transition-state structure for vapor-phase formation of Mo(OSiH2OSiH2Cl)Cl4 from MoCl5 and cyclo-(OSiH2OSiH2), doublet path; second reactant: a molecular model of a siloxane ring of two Si; surface modeled: silica
functional: ωB97X-D3(BJ)
Mo-Cl distance (breaking bond): 2.51 Å
Mo-Cl Mayer bond order (breaking bond): 0.61
Si-O distance (breaking bond): 1.93 Å
Si-O Mayer bond order (breaking bond): 0.52
Mo-O distance (forming bond): 1.97 Å
Mo-O Mayer bond order (forming bond): 0.54

gas-phase reaction MoOCl3 + HI → MoOCl2I + HCl
functional: ωB97X-D3(BJ)
Mo-Cl distance (reacting bond in the first reactant): 2.24 Å
Mo-Cl Mayer bond order (reacting bond in the first reactant): 1.09
Hirshfeld charge on the Mo in the first reactant: 0.76 e
H-I distance (reacting bond in the second reactant): 1.61 Å
H-I Mayer bond order (reacting bond in the second reactant): 0.99

activated complex in the gas-phase protolytic reaction between MoO2Cl2 and HCOOH that yields MoO2(HCOO)Cl and HCl, singlet path
functional: ωB97X-D3(BJ)
Mo-Cl distance (breaking bond): 2.81 Å
Mo-Cl Mayer bond order (breaking bond): 0.40
H-O distance (breaking bond): 1.50 Å
H-O Mayer bond order (breaking bond): 0.18
Mo-O distance (forming bond): 1.97 Å
Mo-O Mayer bond order (forming bond): 0.57

reactant complex of the gas-phase protolysis MoOCl4 + HN(CH3)2 → MoO(N(CH3)2)Cl3 + HCl, singlet
functional: ωB97X-D3(BJ)
Mo-Cl distance (bond that the reaction breaks): 2.31 Å
Mo-Cl Mayer bond order (bond that the reaction breaks): 1.04
H-N distance (bond that the reaction breaks): 1.02 Å
H-N Mayer bond order (bond that the reaction breaks): 0.94
Mo-N distance (bond that the reaction forms): 2.48 Å
Mo-N Mayer bond order (bond that the reaction forms): 0.32

intermediate minimum on the potential energy surface for the gas-phase ligand exchange MoO2Cl2 + BH3 → MoH(O)2Cl + BH2Cl, singlet, with both the old and the new bonds
functional: ωB97X-D3(BJ)
Mo-Cl distance (bond that the reaction breaks): 2.43 Å
Mo-Cl Mayer bond order (bond that the reaction breaks): 0.60
B-H distance (bond that the reaction breaks): 1.29 Å
B-H Mayer bond order (bond that the reaction breaks): 0.57
Mo-H distance (bond that the reaction forms): 1.88 Å
Mo-H Mayer bond order (bond that the reaction forms): 0.35

gas-phase complex formed between MoCl4 and HN(CH3)2 before protolysis releases HCl and leaves Mo(N(CH3)2)Cl3, triplet
functional: ωB97X-D3(BJ)
Mo-Cl distance (bond that the reaction breaks): 2.25 Å
Mo-Cl Mayer bond order (bond that the reaction breaks): 1.05
H-N distance (bond that the reaction breaks): 1.02 Å
H-N Mayer bond order (bond that the reaction breaks): 0.94
Mo-N distance (bond that the reaction forms): 2.30 Å
Mo-N Mayer bond order (bond that the reaction forms): 0.41

transition state of the gas-phase ligand exchange MoOCl4 + SiH3N(CH3)2 → MoO(N(CH3)2)Cl3 + SiH3Cl, singlet path
functional: ωB97X-D3(BJ)
Mo-Cl distance (breaking bond): 2.65 Å
Mo-Cl Mayer bond order (breaking bond): 0.51
Si-N distance (breaking bond): 2.13 Å
Si-N Mayer bond order (breaking bond): 0.45
Mo-N distance (forming bond): 2.09 Å
Mo-N Mayer bond order (forming bond): 0.68

gaseous MoCl2(NCMe)2, name: bis(acetonitrile)dichloromolybdenum
functional: ωB97X-D3(BJ)
Mo-Cl distance (center to ligand): 2.391 Å
Mo-N distance (center to ligand): 2.144 Å
Cl-Mo-Cl angle: 180 degrees
Cl-Mo-N angle: 90 degrees
N-Mo-N angle: 180 degrees

gaseous MoCl4(NCMe)2⁻, quartet, anion of: bis(acetonitrile)tetrachloromolybdenum
functional: ωB97X-D3(BJ)
Mo-Cl distance (center to ligand): 2.423 Å
Mo-N distance (center to ligand): 2.130 Å
smallest Cl-Mo-Cl angle: 90 degrees
largest Cl-Mo-Cl angle: 180 degrees
Cl-Mo-N angle: 90 degrees
N-Mo-N angle: 180 degrees

gaseous MoCl(OMe)⁻, sextet, anion of: chloro(methoxo)molybdenum
functional: ωB97X-D3(BJ)
Mo-Cl distance: 2.465 Å
Mo-O distance: 2.055 Å
Cl-Mo-O angle: 173 degrees

the product complex of the gas-phase ligand exchange MoCl4 + AlI3 → MoCl3I + AlClI2, triplet
functional: ωB97X-D3(BJ)
Mo-Cl distance (bond that the reaction breaks): 2.57 Å
Mo-Cl Mayer bond order (bond that the reaction breaks): 0.52
Al-I distance (bond that the reaction breaks): 4.39 Å
Al-I Mayer bond order (bond that the reaction breaks): 0.00
Mo-I distance (bond that the reaction forms): 2.53 Å
Mo-I Mayer bond order (bond that the reaction forms): 1.37

intermediate minimum on the potential energy surface for the gas-phase ligand exchange MoOCl3 + AlH3 → MoH(O)Cl2 + AlH2Cl, doublet, with both the old and the new bonds
functional: ωB97X-D3(BJ)
Mo-Cl distance (bond that the reaction breaks): 2.44 Å
Mo-Cl Mayer bond order (bond that the reaction breaks): 0.61
Al-H distance (bond that the reaction breaks): 1.74 Å
Al-H Mayer bond order (bond that the reaction breaks): 0.38
Mo-H distance (bond that the reaction forms): 1.80 Å
Mo-H Mayer bond order (bond that the reaction forms): 0.55

product adduct in the gas-phase ligand-exchange reaction of MoO2Cl2 with AlH(CH3)2 to give MoH(O)2Cl and Al(CH3)2Cl, singlet
functional: ωB97X-D3(BJ)
Mo-Cl distance (bond that the reaction breaks): 2.45 Å
Mo-Cl Mayer bond order (bond that the reaction breaks): 0.72
Al-H distance (bond that the reaction breaks): 3.94 Å
Al-H Mayer bond order (bond that the reaction breaks): 0.00
Mo-H distance (bond that the reaction forms): 1.68 Å
Mo-H Mayer bond order (bond that the reaction forms): 0.93

precursor complex for gas-phase conversion of MoOCl4 and Si(NH2)(OSiH3)3 into MoO(NH2)Cl3 and SiCl(OSiH3)3, singlet; second reactant: a molecular model of an amino group on oxide; surface modeled: silicon oxynitride
functional: ωB97X-D3(BJ)
Mo-Cl distance (bond that the reaction breaks): 2.31 Å
Mo-Cl Mayer bond order (bond that the reaction breaks): 0.99
Si-N distance (bond that the reaction breaks): 1.76 Å
Si-N Mayer bond order (bond that the reaction breaks): 1.03
Mo-N distance (bond that the reaction forms): 2.44 Å
Mo-N Mayer bond order (bond that the reaction forms): 0.36

transition state (MoCl5 + Si(NH2)4 → Mo(NHSi(NH2)3)Cl4 + HCl, gas phase), doublet path; second reactant: a molecular model of an amino group; surface modeled: silicon nitride
functional: ωB97X-V
remark: another of the model's groups binds in the highest saddle, which may lie too low
Mo-Cl distance (breaking bond): 3.42 Å
Mo-Cl Mayer bond order (breaking bond): 0.27
H-N distance (breaking bond): 1.11 Å
H-N Mayer bond order (breaking bond): 0.63
Mo-N distance (forming bond): 2.13 Å
Mo-N Mayer bond order (forming bond): 0.74

product adduct in the gas-phase ligand-exchange reaction of MoCl5 with Al(CH3)3 to give Mo(CH3)Cl4 and Al(CH3)2Cl, doublet
functional: ωB97X-D3(BJ)
Mo-Cl distance (bond that the reaction breaks): 2.59 Å
Mo-Cl Mayer bond order (bond that the reaction breaks): 0.57
Al-C distance (bond that the reaction breaks): 3.58 Å
Al-C Mayer bond order (bond that the reaction breaks): 0.00
Mo-C distance (bond that the reaction forms): 2.12 Å
Mo-C Mayer bond order (bond that the reaction forms): 1.11